First-principles data

Within a mean-field microkinetic model on r2SCAN+rVV10//rev-vdW-DF2 (worse than guessing on published processes), Rh-on-Rh(111) thermal ALD (precursor: Rh(COD)(acac), reactant: Al(CH3)3) (doses: 10 Pa for 2 s then 100 Pa for 10 s, with 5 s purges, acac: acetylacetonate, cod: 1,5-cyclooctadiene) (remark: this model missed its lab check; the model has no sink for the precursor's carbon, so any that stays limits growth; the slab's lower magnetic state isn't used; no growth of Rh, with solid C favoured; that may be false, as this functional puts deposition too far uphill) is found to have a net Rh loading per cycle at T = 100 °C of 0.00 atoms/nm², a net Rh loading per cycle at T = 200 °C of 0.00 atoms/nm², a net Rh loading per cycle at T = 300 °C of 0.00 atoms/nm² and a net Rh loading per cycle at T = 400 °C of 0.00 atoms/nm².

plasma-free, thermal ALD of MnP-type RhSi on its own Si-terminated (011) face (indexed with b < a < c), dosing Rh(CH2CHCH2)(CO)2 before SiH4 (doses: 10 Pa for 2 s then 100 Pa for 10 s, with 5 s purges) was studied in a mean-field microkinetic model on rev-vdW-DF2 (worse than guessing on published processes) (remark: this model missed its lab check; growth from the precursor alone may be false; the model has no sink for the precursor's carbon, so any that stays limits growth; no growth of RhSi, with solid SiC favoured; that may be false, as this functional puts deposition too far uphill), where its net Rh loading per cycle at T = 100 °C equals 0.00 atoms/nm² and its net Si loading per cycle at T = 100 °C equals 0.00 atoms/nm².